Calculated properties

Q: What does r2SCAN meta-GGA give for an O atom (bonded to 1 In and 3 Zn; 3.12 Å from the defect) at an O vacancy holding one H (charge +1; as H on metal; the missing O was bonded to 1 In and 3 Zn; nearest metals Zn at 1.9 Å, Zn at 1.9 Å, Zn at 2.5 Å, In at 2.7 Å and In at 3.3 Å) in amorphous oxide of In and Zn in the atomic ratio 1:3 (remark: such values missed their lab check; a learned potential made the glass; the structure isn't a minimum in HSE06)?
A: The quadrupole coupling C_Q of ¹⁷O is 1.79 MHz and the field-gradient asymmetry η is 0.86.

Task: estimate the rev-vdW-DF2 result for the elementary step SiHN(CH3)2* + * → SiN(CH3)2* + H* on C54-TiSi2(111) with Si termination (remark: this method missed its lab check).
Answer: activation barrier from the adsorbed reactant 0.52 eV

Task: estimate the HSE06 on r²SCAN geometries result for an O atom (neighbours Ga at 1.88 Å (which has 4 O), Zn at 1.99 Å (4 O), Zn at 2.00 Å (4 O), In at 2.48 Å (5 O); 2.78 Å from the defect) at an O vacancy (charge +1; the missing O was bonded to 2 In and 2 Zn; nearest metals Zn at 1.8 Å, In at 2.0 Å, Zn at 2.1 Å, In at 2.4 Å and Ga at 3.4 Å) in amorphous InGaZnO4 (cooled at 270 K/ps) (remark: not checked against measurements; a learned potential made the glass; it may ionize in a larger cell; this form is never the stable one in HSE06).
Answer: isotropic ¹⁷O hyperfine coupling -88.0 MHz, principal ¹⁷O hyperfine value (smallest in size) -81.0 MHz, principal ¹⁷O hyperfine value (middle in size) -81.0 MHz and principal ¹⁷O hyperfine value (largest in size) -102 MHz

Task: estimate the r2SCAN meta-GGA result for the 60 Ga atoms in amorphous oxide of In and Ga in the atomic ratio 1:5 (pristine, quenched model 1) (remark: not checked against measurements; a learned potential made the glass).
Answer: standard deviation over atoms of the initial-state Ga 1s shift 0.27 eV, lowest initial-state Ga 1s binding-energy shift (relative to their mean) -0.55 eV and highest initial-state Ga 1s binding-energy shift (relative to their mean) 0.58 eV

Q: What does GGA-PBEsol give for polar orthorhombic (Pca21) HfO2 with Y on 6.25% of the cation sites and compensating vacancies on 1.56% of the O sites ((111) film at -1% biaxial strain, one quasi-random Hf30Y2O63 cell, single domain, axis 1 the long one and 3 along the polarization as counted from fluorite) (remark: not checked against measurements)?
A: The piezoelectric constant e33 is -1.33 C/m², the piezoelectric constant e31 is -1.07 C/m², the piezoelectric constant e32 is -1.32 C/m², the piezoelectric constant e15 is -0.13 C/m² and the piezoelectric constant e24 is 0.68 C/m².

Q: What does ωB97M-V//ωB97X-D3(BJ) give for the product complex for the gas-phase ligand-exchange reaction PtF6 + AlCl3 → PtClF5 + AlCl2F (2S+1 = 3) (remark: not checked against measurements; strong spin-orbit coupling is left out)?
A: The enthalpy at 298 K relative to the separated reactants is -291.2 kJ/mol.

Task: estimate the HSE06 hybrid DFT result for wz-AlN with La on 16.7% of all cation sites, added plane by plane to adjacent (0001) layers (no external stress, supercell composition Al40La8N48) (remark: this method missed its lab check).
Answer: calculated band gap (counting any defect levels) 2.78 eV

Task: estimate the transition-state theory on PBE0-D3(BJ) on r²SCAN+rVV10 geometries result for one Ar atom in amorphous carbon-doped silicon oxide (SiCOH) with a methyl/Si molar ratio of unity (represented by Si22C22O33H66) (remark: not checked against measurements; the glass is a bond-switching model; uncertain by an order of magnitude or more; a real film may be far more permeable; in some cells the top is approximate, as no saddle converged, or the gas only turns or shifts at the saddle, or one of the path's saddles is unconfirmed, so the barrier may be too low).
Answer: log10 of the permeability in mol/(m s Pa) (dilute gas, 25 °C, median over 5 cells) -19.3, log10 of the permeability in mol/(m s Pa) (dilute gas, 200 °C, median over 5 cells) -17.2 and log10 of the permeability in mol/(m s Pa) (dilute gas, 400 °C, median over 5 cells) -16.1

Q: What does HSE06//r²SCAN+rVV10 give for the reaction HCl(g) → HCl(surface, split or whole) on HCl-exposed a-HfO2 (initially 6.7 OH/nm²), HCl uptake 0.8 nm⁻² (in-plane supercell area: 1.20 nm2) (remark: not checked against measurements; a rebuilt layer, which a real surface needn't reach; one patch of a glass that a learned potential made)?
A: The mean reaction energy (from zero up to this coverage) is -1.24 eV.

Task: estimate the rev-vdW-DF2//r²SCAN+rVV10 result for the reaction Al* + 3 F* + 2 NH3(g) → Al vacancy + AlF(NH2)2(g) + 2 HF(g) at a top Al atom (originally bonded to 5 F) on α-AlF3(01-12), 5c site (in-plane supercell area: 1.92 nm2) (remark: r2SCAN+rVV10 missed its lab check on which materials etch).
Answer: overall reaction energy per atom removed 6.58 eV

Q: What does HSE06 hybrid DFT give for a Si dopant on an In site in CuAu-type InGaAs2 (ordered alloy, ground-state structure in each charge state) (remark: not checked against measurements)?
A: The change in formation energy at a hydrostatic volume change of -1.5% (charge +1, Fermi level at the valence band top) is -83 meV, the change in formation energy at a hydrostatic volume change of +1.5% (charge +1, Fermi level at the valence band top) is 79 meV, the change in formation energy at -2% biaxial strain in the (001) plane (charge +1, Fermi level at the valence band top) is -4 meV, the change in formation energy at +2% biaxial strain in the (001) plane (charge +1, Fermi level at the valence band top) is 52 meV, the change in formation energy at -1% strain under uniaxial stress along [100] of the tetragonal cell (charge +1, Fermi level at the valence band top) is 36 meV and the change in formation energy at +1% strain under uniaxial stress along [100] of the tetragonal cell (charge +1, Fermi level at the valence band top) is 38 meV.

Q: What does BEEF-vdW on rev-vdW-DF2 geometries give for an ordered monolayer of the alkyne C14H26 (R-C≡CH → RCC* + ½ H2, R = dodecyl) on bare Co(0001) (remark: not checked against measurements; a small difference, which magnifies errors)?
A: The reaction energy per added molecule (on going from 3.81 to 4.76 per nm², negative if favourable) is -2.3 eV and the reaction energy per added molecule (on going from 4.76 to 5.44 per nm², negative if favourable) is -0.3 eV.